Calculated properties

When an excess Rh atom in non-crystalline Al$_{2}$SiO$_{5}$ (total charge +1, sample mean over the set of cells) is calculated with PBEsol on r2SCAN geometries (remark: not checked against measurements; a learned potential made the glass; an electronic state is unsure), the energy barrier to migrate 10 Å from the most stable site is 1.82 eV.

We ran r2SCAN on HSE06 geometries on a hafnium–carbon defect pair ($\mathrm{Hf_{Zr}}$–$\mathrm{C_{O}}$) in monoclinic ZrO$_{2}$ (charge +1, spin 1/2, on the O site with 3 Zr at a mean 2.09 Å, about C1 symmetry, nucleus: O with 2 Zr at 2.06 to 2.11 Å and 1 Hf at 2.08 Å, 2.77 Å from the atom with the most spin) and found that its ¹⁷O quadrupole coupling constant is -0.76 MHz and its Voronoi spin population of the atom is 0.027 electrons.

We ran r2SCAN molecular dynamics on the recoil ejection of MoO from the surface of monolayer of MoS2, then modified (S replaced by O: 0.7 per nm²) (kick along the outward normal to the group MoO as a whole with ligands that it shared with its neighbours, which has 5 Mo-S and 2 O-Mo bonds to the surface and whose Mo lies 1.63 Å below the highest atom, 1.40 nm² cell at 0 K, one trajectory after a recoil of 19.47 eV) and found that its sphere-integrated magnetic moment on the MoO fragment after 98.91 fs is 1.59 μ_B, its sphere-integrated magnetic moment on the MoO fragment after 118.22 fs is 1.72 μ_B, its sphere-integrated magnetic moment on the MoO fragment after 140.23 fs is 2.37 μ_B, its sphere-integrated magnetic moment on the MoO fragment after 166.65 fs is 2.66 μ_B, its sphere-integrated magnetic moment on the MoO fragment after 199.31 fs is 2.88 μ_B and its sphere-integrated magnetic moment on the MoO fragment after 238.52 fs is 2.88 μ_B.

When Mn on Hf's site in HfSiO4 (space group I41/amd) (charge +1, spin 2, about Cs symmetry, nucleus: Si with 4 O at 1.59 to 1.64 Å, 2.64 Å from the atom with the most spin) is calculated with HSE (remark: the ground state is unsure), the Voronoi spin population of the atom is 0.004 electrons, the integrated s spin density inside the atomic PAW sphere is 0.002 electrons, the site-projected net spin of p character (PAW sphere) is 0.002 electrons and the N$_{d}$↑ − N$_{d}$↓ in the atom's PAW sphere is 0.001 electrons.

We ran rev-vdW-DF2//r2SCAN+rVV10 on Hf(NMe2)4 adsorbed on bare amorphous HfO2 (undissociated, 0.84 molecules/nm²) (remark: not checked against measurements; one small patch, and a learned potential made the glass) and found that its adsorption energy (negative if bound) is -3.23 eV.

When an O atom (bonded to 1 Ga and 3 Zn; 3.08 Å from the defect) at an O vacancy (charge 0; the missing O was bonded to 4 Zn; nearest metals Zn at 1.5 Å, Zn at 1.7 Å, Zn at 2.4 Å, Zn at 2.9 Å and Zn at 3.0 Å) in gallium zinc oxide (amorphous, 1 Ga per 5 Zn) is calculated with HSE06 on r2SCAN geometries (remark: such values missed their lab check; a learned potential made the glass; includes a lasting rearrangement of the glass), the ¹⁷O QCC (C_Q) is -3.25 MHz.

When the aqueous conversion of [Ru(C3H2O4)(OH)(H2O)4]⁻ (octahedral, singlet, ligand bound by 1 carboxyl O) to [Ru(C3H2O4)(OH)(H2O)3]⁻ (octahedral, singlet, ligand bound by 2 carboxyl O) (balanced by liquid water; ligand, in any protonation state: malonate) is calculated with ωB97M-V/SMD//B3LYP-D4 with 12 explicit outer waters and a learned potential's vibrations (remark: not checked against measurements; unsure by about 10 kJ/mol), the standard Gibbs free energy change at 25 °C is 3.0 kJ mol⁻¹.

We ran r²SCAN on a Zn atom (bonded to 4 O; 2.24 Å from the defect) at an O vacancy holding one H (charge +1; as H on metal; the missing O was bonded to 1 In, 2 Ga and 1 Zn; nearest metals Ga at 1.8 Å, Zn at 2.2 Å, In at 2.4 Å, Ga at 3.1 Å and Zn at 3.5 Å) in a-In–Ga–Zn–O with cation ratio In:Ga:Zn = 2:3:1 (remark: not checked against measurements; a learned potential made the glass; includes a lasting rearrangement of the glass; without the cell's charged background, about 0.2 eV higher per unit of positive charge; with the core hole its sign may differ) and found that its initial-state Zn 1s core-level shift (CLS) from the mean Zn binding energy in the defect-free film is 0.20 eV and its Zn 1s binding energy shift in the initial-state approximation, relative to the same atom without the defect is 0.03 eV.

When the NH$_{3}$-aided aqueous reaction of water with the SiGe model cluster GeH$_{3}$-SiH$_{3}$ that breaks the Ge–Si bond (direct mechanism with no adduct intermediate, 3 additional explicit waters, etchant concentration 1 mol/L) is calculated with ωB97M-V/C-PCM//B3LYP-D4 (remark: this method missed its lab check; rough, as its top isn't a saddle; ωB97M-V's barriers for Ge and SiGe are far above those from measured etch rates), the Gibbs free energy barrier at 25 °C (largest rise from the reactants or any preceding minimum) is 156.6 kJ mol⁻¹ and the base-10 logarithm of the per-bond Eyring rate in s⁻¹ at 25 °C and an etchant concentration of 1 mol L⁻¹ is -14.6.

We ran LC-ωPBE-D3(BJ)/SMD//B3LYP-D4 with no outer waters on the complexation of aqueous Ru(OH)$_{4}$(H$_{2}$O)$_{2}$ by C$_{3}$H$_{4}$O$_{4}$ to form RuO(C$_{3}$H$_{2}$O$_{4}$)(H$_{2}$O)$_{3}$ plus 2 H$_{2}$O (ligand, in any protonation state: malonate) (remark: not checked against measurements, and ωB97M-V/SMD's mean absolute error on binding constants is 9.3 log units) and found that its decadic logarithm of K$_{eq}$ at 25 °C is 10.8.

We ran r2SCAN on HSE06 geometries on Ga on Hf's site next to W on Hf's site in HfZrO4 (space group Pc) (polar orthorhombic phase, Hf and Zr in alternate (001) planes, charge -1, spin 1, about C1 symmetry, nucleus: Zr with 7 O at 2.02 to 2.31 Å, 3.41 Å from the atom with the most spin) (remark: hardly checked against measurements for such a metal; the isotropic part is numerically unsure by about 3 MHz; the isotropic part lacks core polarization; in a test radical the isotropic part was over 25% off the all-electron value) and found that its a$_{iso}$(⁹¹Zr) is -4.92 MHz.

We ran RPBE//rev-vdW-DF2 on the elementary step CoCl$_{2}$* → CoCl* + Cl* on the Si termination of CoSi$_{2}$(111) at 10.8 nm⁻² H precoverage (in-plane cell area 1.12 nm²) and found that its transition-state energy relative to the adsorbed reactant is 1.12 eV, its activation energy of the reverse reaction from the separately adsorbed products is 1.59 eV, its apparent activation barrier, referenced to the gas-phase reactant is -1.12 eV and its transition-state destabilization relative to the clean surface, both energies referenced to the gas (positive = less stable) is 0.94 eV.

When Al(CH3)2Cl adsorbed on Al/Co-terminated CoAl(110) precovered with 6.6 CO per nm² (0.91 nm² cell) is calculated with RPBE//rev-vdW-DF2 (remark: the same calculation in rev-vdW-DF2 missed its lab check on clean surfaces), the adsorption energy E$_{ads}$ (negative = bound) is 0.20 eV.

When the band of the antisymmetric C-H stretch of CH3 bonded to N (mixed with the C-H stretch of CH3 bonded to N; the 2nd highest in wavenumber of 3 such; 9 modes per cell) at the reacting site after the step Ti(NMe2)4 → Ti(NMe2)3* + NMe2* on bare Ir(111) (1.0 nm² cell) is calculated with rev-vdW-DF2 (remark: the product may have lower forms), the mean bond distance of the stretching bonds is 1.107 angstrom.

When NiSi$_{2}$(s) formation via Ni(PF$_{3}$)$_{4}$(g) + 2 SiH$_{3}$N(CH$_{3}$)$_{2}$(g) → NiSi$_{2}$(s) + 2 HN(CH$_{3}$)$_{2}$(g) + 4 PF$_{3}$(g) + 2 H$_{2}$(g) is calculated with ωB97M-V with measured sublimation enthalpies and rev-vdW-DF2's formation energy of the solid (remark: this method missed its lab check), the enthalpy of reaction at 298 K is 0.35 eV.

When the reaction Ru(acac)3* → Ru(acac)2* + acac* on Al/Ru-terminated RuAl(110) (acac: acetylacetonate) is calculated with RPBE//rev-vdW-DF2, the transition-state energy relative to the adsorbed reactant is 0.23 eV and the apparent activation barrier, referenced to the gas-phase reactant is 0.24 eV.